First-principles data

* MnRuSr4O8 (Cmmm, #65): TASK (remark: not the ground state) density of states within about 0.4 eV of the Fermi level 0.135 states/eV per atom, spin polarisation near the Fermi level -34.19 %, largest spin moment on one atom 3.500 μB
* ZnCuPt2 (R-3m, #166): r2SCAN+SOC density of states within about 0.4 eV of the Fermi level 0.462 states/eV per atom
* Sn2MnHf6 (P-62m, #189): HSE06 density of states within about 0.4 eV of the Fermi level 0.613 states/eV per atom
* MoNb2ZrS8 (P3m1, #156), neutral molybdenum on the sulfur site (MoS) (site 4 of 8), periodic cell with 36 atoms: HSE06 (remark: doubtful: a label or description may not fit the structure that was computed) density of states within about 0.4 eV of the Fermi level 0.218 states/eV per atom, spin polarisation near the Fermi level 29.90 %, net spin moment of the cell 1.52 μB, largest spin moment on one atom 1.990 μB
* Si2C (disilicon carbide) (I-4m2, #119): GFN1-xTB (tight binding) density of states within about 0.4 eV of the Fermi level 0.061 states/eV per atom
* Zr4CO (Pnc2, #30), neutral zirconium monovacancy (VZr) (next to 2 C and 1 O), periodic cell with 24 atoms: r2SCAN density of states within about 0.4 eV of the Fermi level 0.667 states/eV per atom
* TaVCSi (P-3m1, #164), oxygen dopant on a carbon site (O(C)) (next to 6 V), 1 out of 8: rMS-RPBEl density of states within about 0.4 eV of the Fermi level 0.476 states/eV per atom
* L12-ordered PtFe3, titanium dopant on a platinum site (TiPt), 1 out of 8: LDA (remark: doubtful) density of states within about 0.4 eV of the Fermi level 1.341 states/eV per atom, spin polarisation near the Fermi level -33.44 %, net spin moment of the cell 61.43 μB, largest spin moment on one atom 2.480 μB
* Sn3Ag12Au (Amm2, #38), neutral tin on the silver site (SnAg) (site 1 of 7), periodic cell with 32 atoms: HSE06 density of states within about 0.4 eV of the Fermi level 0.234 states/eV per atom
* InB4Sb5 (Cm, #8), germanium dopant on a boron site (GeB) (site 2 of 2), 1 out of 12: PBEsol density of states within about 0.4 eV of the Fermi level 0.183 states/eV per atom
* NbAlCN (P3m1, #156): r2SCAN+D3(BJ)-ATM density of states within about 0.4 eV of the Fermi level 0.458 states/eV per atom
* Zn6Cu5Pd (Cmmm, #65): HSE06 density of states within about 0.4 eV of the Fermi level 0.232 states/eV per atom